Calculations on a substitutional Ir atom in diamond cubic silicon [Fd$\bar{3}$m] (charge 0, spin 1/2, about C3v symmetry, nucleus: Si with 1 Ir at 2.34 Å and 3 Si at 2.35 Å, 2.34 Å from the atom with the most spin) with DD-PBE0 on HSE06 geometries yield a net spin within the atom's Voronoi cell of 0.174 electrons.
Calculations on a slab of hexagonal wurtzite AlN(0001) in contact on both sides with the Zr-terminated surface of short-circuited ZrB$_{2}$(0001) electrodes (8 cation planes thick, AlB2-type ZrB2 strained to fit the film, abrupt single-domain model) with r2SCAN+rVV10 (remark: not checked against measurements) yield a fraction of the bulk out-of-plane polarization retained at the center of the film of 104 %.
With r2SCAN-D4/SMD//B3LYP-D4 with 12 explicit outer waters, we obtain for the aqueous half-reaction [VOCl(OH)(H2O)3]⁺ + e⁻ ⇌ [VOCl(OH)(H2O)2] + H2O (remark: the method's mean absolute error on like measurements is 0.30 V) a standard redox potential (vs. SHE) of 0.76 V.
Calculations on interstitially dissolved O in the subsurface region of NiSi(111) terminated by Ni and Si (axes b < a < c, the most weakly bound atom of an adsorbed layer of 5.2 O atoms/nm² (4 per cell), with the others left on the surface, most stable site 2.15 to 4.3 Å deep) with rev-vdW-DF2 (remark: this method missed its lab check on pure metals; the layer reconstructs the surface, and other reconstructions may be lower) yield an E$_{rel}$ with respect to O_ads of 2.34 eV.
Calculations on the reaction Ta((CH3)3CN)(N(CH3)2)(NH)* → Ta((CH3)3CN)(HN(CH3)2)N* on N-terminated ε-TaN(10-11) with RPBE//rev-vdW-DF2 yield an activation energy from the adsorbed reactant of 1.78 eV.
Calculations on the gas-phase dissociative electron attachment e⁻ + ScCl2(NHMe) → ScCl2 + NHMe⁻ with r2SCAN-D4//ωB97X-D3(BJ) (remark: not checked against measurements) yield a thermochemical threshold at 0 K of 3.78 eV.
Calculations on F substituting for O at an IDB*-type inversion domain boundary on (10$\bar{1}$0) in zinc oxide (ZnO) [P6$_{3}$mc] (charge +1) with r²SCAN yield a Bader charge of F at the site nearest the fault plane of -0.81 e, a shortest interatomic distance from F at the site adjacent to the fault plane (closest site) of 2.113 Å, a Q$_{Bader}$(F), far from the fault of -0.81 e and a shortest bond length of F in the bulk-like region away from the fault of 2.159 Å.
Calculations on a free-standing (011) film of 8 cation layers cut from monoclinic (P21/c) Hf0.5Zr0.5O2 (Hf and Zr in alternate planes, with 3 H2O taken up on each face per 38 Å² cell) with r2SCAN on r2SCAN+rVV10 geometries (remark: the same calculation in r2SCAN+rVV10 missed its lab check) yield a surface energy σ (mean of both faces, relative to the crystal and free H2O at 0 K) of -0.23 J/m2 and a mean H$_{2}$O uptake energy per molecule, relative to the adsorbate-free film (negative if downhill) of -1.487 eV.
Calculations on MoO$_{2}$Cl$_{2}$ adsorbed on the clean AlN(10$\bar{1}$0) surface (coverage 1.08 per nm², reacted: split into MoO2Cl (on Al and N) and Cl (on Al), 1 Mo-Cl bond opened) with rev-vdW-DF2//r2SCAN+rVV10 (remark: not checked against measurements; other products may be lower) yield an adsorption energy with surface reaction, referenced to the gas-phase molecule (exothermic negative) of -4.36 eV.
With GGA-PBEsol, we obtain for the polar Pca2₁ phase of ZrO$_{2}$ with 12.5 cat.% Yb and compensating vacancies on 3.12% of O sites (stress-free, one quasi-random Zr28Yb4O62 cell, lowest unconstrained path found for polarization reversal in 32 formula units) (remark: not checked against measurements) an energy barrier for polarization reversal of 5.0 meV per formula unit.
With r2SCAN+rVV10, we obtain for an MFM capacitor at V = 0 (film: Pca21 Hf$_{0.5}$Zr$_{0.5}$O$_{2}$ (001), both electrodes: IrO$_{2}$ (100) with O termination) (4 cation planes thick, ordered alloy, rutile IrO2 strained to fit the film, abrupt single-domain model, polarization counted from cubic fluorite, polarity named as it started, planes counted from the interface that the polarization points away from) (remark: not checked against measurements; the film distorted out of its phase) a mean Bader charge per cation in cation plane 1 of 2.64 e, a mean Bader charge per cation in cation plane 2 of 2.67 e, a mean Bader charge per cation in cation plane 3 of 2.67 e and a mean Bader charge per cation in cation plane 4 of 2.64 e.
With rev-vdW-DF2, we obtain for CH$_{2}$CCH(a) → CH$_{2}$C(a) + CH(a), TiN(100), N/Ti termination (remark: this method missed its lab check) an activation energy from the adsorbed reactant of 1.90 eV.